DFT results

HSE06 predicts that Sn3Ge12Si (space group P3m1) (remark: doubtful: it includes the strain energy of another functional's geometry) has a ΔE_f of 0.06 eV atom⁻¹.

r²SCAN predicts that RbLuTe2 (space group P63/mmc) has a Debye temperature derived from elastic moduli of 179.5 K.

LDA predicts that PbIBr2 (space group C2/m) has a theoretical E_g^dir of 0.778 eV.

HSE06 gives Ni2CuAl4 (space group I4/mmm) an average volume per atom of 13.5 A^3/atom.

r²SCAN gives MoCu (space group Pnma) a density of electronic states g(E) within roughly 0.4 eV on either side of the Fermi level of 0.641 states/eV per atom and an energy per atom referenced to the Pmma structure of 10.17 meV/atom.

LDA (VWN) predicts that Re3Pt12Cu (space group P4/mmm) has a density of electronic states g(E) within roughly 0.4 eV on either side of the Fermi level of 1.159 states/eV per atom.

GGA-PBEsol predicts that SnGeSc4Te8 (space group R3m) has a harmonic average of the effective mass of holes over crystal directions of 0.561 m_0.

r²SCAN+SOC gives Ti2ZrSe2Te4 (space group P3m1) a density of electronic states g(E) within roughly 0.2 eV on either side of the Fermi level of 0.503 states/eV per atom.

PET-OMat-S (machine-learned potential) gives RhCo3 (space group Imm2) (remark: without LO-TO splitting) a highest phonon wavenumber at q = 0 (without LO–TO splitting) of 277 cm⁻¹.

HSE06 predicts that CdSn2S3 (space group I4/mmm) (ordered I4mm structure) (remark: doubtful: it includes the strain energy of another functional's geometry) has a total energy with respect to the I4/mmm-ordered phase of 0.012 meV/atom.

AM05 gives BaAgAlF6 (space group P312) (at 6 GPa) a CBM effective mass of 0.59 m_0.

r²SCAN gives Ti4CoCu (space group P4/mmm) a density of electronic states g(E) within roughly 0.2 eV on either side of the Fermi level of 0.596 states/eV per atom, a spin polarisation in the vicinity of the Fermi level of 3.01 % and a largest atomic spin magnetic moment of 1.169 μB.

r²SCAN gives TiInF6 (space group R-3) an average volume per atom of 14.0 A^3/atom.

HSE06 gives Zn3P2O8 (space group Cmce) a theoretical E_g^dir of 5.234 eV.

GGA-PBEsol predicts that Li3TaO4 (lithium orthotantalate) (space group Pmn21) has an a of 6.562 Å, a lattice constant b of 5.654 Å, a unit cell dimension c of 4.798 Å, a calculated density of 4.958 g/cm³ and an average nearest-neighbor distance ⟨d_NN⟩ of 1.896 Å.

HSE06 predicts that Ba3Sr3Pb2SbGe3 (space group C2) ((010) plane strained biaxially by -2%) has a theoretical E_g of 0.00 eV.